[GGA-PBEsol] Al2Mg3O6 (space group R3m): E_form = -2.78 eV per atom
[r²SCAN] SnPbMg2Se4 (space group P2/m): E_form = -0.95 eV per atom
[GGA-PBEsol] CoLaSi2 (space group Cmcm): E_form = -0.80 eV per atom
[rMS-RPBEl] Cu3CaSi2 (space group P6/mmm): E_form = -0.18 eV per atom
[PET-MAD-S 1.6 (machine-learned potential)] Cu2ZnSnSe2Te2 (space group C2): E_form = -0.38 eV per atom
[SOGGA11] Ag8Ge (space group I4/mmm): E_form = 0.02 eV per atom
[OFR2] YLaAsSb (space group R3m): E_form = -1.53 eV per atom
[GGA-PBEsol] Ta2NbGe2Si4 (space group Fmm2): E_form = -0.44 eV per atom
[r²SCAN] Sc2Ba2P2O (space group I4/mmm): E_form = -1.91 eV per atom
[GGA-PBEsol] Pb3CdSe2Te2 (space group R3m): E_form = -0.42 eV per atom
[SCAN+rVV10] Ga2Au2TiMg2 (space group R-3m): E_form = -0.60 eV per atom
[r²SCAN] Fe4Mn (space group C2/m) (remark: doubtful: it includes the strain energy of another functional's geometry): E_form = 0.18 eV per atom
[GGA-PBEsol] Ga3Zn3Au2 (space group R32): E_form = -0.14 eV per atom
[SevenNet-l3i5 (machine-learned potential)] PtNiCs4Se4 (space group Cm): E_form = -0.84 eV per atom
[MACE-MPA-0 (machine-learned potential)] InAu2 (space group C2/m): E_form = -0.12 eV per atom
[r²SCAN] Ga3In3As4Sb2 (space group P3m1): E_form = -0.28 eV per atom
[PET-OMat-S (machine-learned potential)] Al4CoCu5 (space group P4/mmm): E_form = -0.12 eV per atom
[r2SCAN-L] FeRuP2 (space group P21/m) (remark: doubtful: it includes the strain energy of another functional's geometry): E_form = -0.48 eV per atom
[PET-OMat-S (machine-learned potential)] Zn2Ag2Cd3P4 (space group P-3m1): E_form = 0.08 eV per atom
[SOGGA] AlCu5Co2 (space group R-3m) (remark: doubtful: it includes the strain energy of another functional's geometry): E_form = 0.09 eV per atom
[r²SCAN] Pb4Co6ZrSi2 (space group P-6m2) (remark: doubtful: it includes the strain energy of another functional's geometry): E_form = 0.27 eV per atom
[SCAN+rVV10] Hg2Zn3Se2STe2 (space group P1), P1 order with 59% unlike pairs (remark: doubtful: it includes the strain energy of another functional's geometry): E_form = -0.44 eV per atom
[GGA-PBEsol] NbBiO4 (space group Cmcm): E_form = -2.08 eV per atom
[GGA-PBEsol] HfCsSb (space group P4/nmm): E_form = -0.31 eV per atom